Computed values

Compound; Case; Functional; Remark; ΔE_form, energy zero set by solid Ni and CH4, NH3, HCl and H2 gases [eV]
Ni(CH3C(CH2)CH3)(tmeda)Cl adsorbed on Al/Ni-terminated NiAl(110); tmeda: tetramethylethylenediamine; r2SCAN+rVV10//rev-vdW-DF2; the same calculation in rev-vdW-DF2 missed its lab check; 8.03